AFQMC on cohesion (with the RPA's size correction) run on orthorhombic GaSiAs [Imm2, #44] finished: auxiliary-field QMC cohesive energy E_coh = 3.78 eV/atom, relative correlation contribution to the cohesive energy = 45.3 %
HSE06 run on monoclinic BaTe4O9 [C2/c, #15] finished: calculated Eg^dir = 4.42 eV, bandgap calculated with spin–orbit coupling (SOC) = 4.23 eV